the rhombohedral Mo6 Ta1 (0001) surface in R-3m, no. 166 (6.4 Å film) was studied in GGA-PBEsol, where its E_surf equals 3.6 J/m2. The (100) surface of BaGa3Al in I4mm (6.8 Å film) was studied in GGA-PBEsol, where its E_surf equals 0.8 J/m2. The (110) surface of ScTiIrNi in F-43m (6.6 Å film) was studied in rev-vdW-DF2 (remark: doubtful: it includes the strain energy of another functional's geometry), where its E_surf equals 1.8 J/m2. tetragonal Al2 Cu1 Li1 Se4 in I-42m, no. 121 was studied in PBEsol+D3, where its G_VRH equals 21.80 GPa, its VRH Young's modulus equals 58.45 GPa, its single-crystal elastic constant C11 equals 78.40 GPa, its single-crystal elastic constant C12 equals 55.38 GPa, its single-crystal elastic constant C13 equals 49.77 GPa and its single-crystal elastic constant C33 equals 83.28 GPa. trigonal Au1 Cu2 In1 Sn4 in P-3m1, no. 164 was studied in PET-OMAD-S (machine-learned potential), where its heat of formation equals -0.1 eV per atom. Within LDA, an I atom occupying a Te lattice site in monoclinic Ga1 S2 Sb1 Te1 in Cc, no. 9 (1 in 6) is found to have a total spin moment per cell of 1 μB and a highest spin magnetic moment among all atomic sites of 0.578 μB. Within r²SCAN, the rhombohedral Ba1 Ga2 Ni1 (11-20) surface in R-3m, no. 166 (4.1 Å film) is found to have an average nearest-neighbor distance of 2.649 Å, a height difference between the highest and lowest nuclei in the film of 2.683 Å and a shortest nearest-neighbor distance of 2.384 Å. Within r²SCAN+rVV10, a neutral O interstitial in Pt2Pd9Ag in P4/mmm (24-atom cell, from the pure elements) is found to have a defect formation enthalpy ΔH_f of 1.0 eV.